With PBE, we obtain for MoSe2Te2W [No. 156] a calculated Eg of 0.4 eV.

With PBE, we obtain for Pb5S2Se2Te [No. 119] an enthalpy of formation of -0.3 eV/atom.

With LDA, we obtain for Al2HfO6Sr [No. 155] (at 4 GPa) an average electron effective mass of 0.76 m_e.

Calculations on As2Cr3O8 [No. 14] with PBE+U yield a highest spin moment of any atom of 3.750 μB.

With PBEsol, we obtain for Ca3P2 [No. 164] (+2% uniaxial strain along [11-20]) a lattice parameter a of 4.759 Å, a lattice constant c of 6.345 Å, a ρ_calc of 2.416 g/cc, an average distance from each atom to its closest neighbor of 2.870 Å, a d_min(Ca–first shell) of 2.823 Å and a maximum first-shell bond length around calcium of 3.428 Å. Experiment gives unstrained Ca3P2 (trigonal, R3m) a density of 2.51 g/cm³.

Calculations on Gd2O2Te [I4/mmm] with PBEsol+SOC yield a highest spin moment of any atom of 6.841 μB.

With vdW-DF-C09, we obtain for ZrWN [Cm] a V/N of 14 Å^3/atom.

With MACE-MPA-0 (machine-learned potential), we obtain for O3-type CrNaS2 [No. 166] (-3% biaxial strain in the (0001) plane) a strain-induced change in total energy of 17.23 meV atom⁻¹ and a ⟨σ∥⟩ (tension positive) of -5.104 GPa.